DFT results

formula; symmetry; theory; result
ordered TlSe0.5S0.5; No. 127; r2SCAN+rVV10; heat of formation -0.3 eV per atom
Al2MgSiN4; No. 62; DD-r2SCANH; calculated VBM–CBM gap 6.5 eV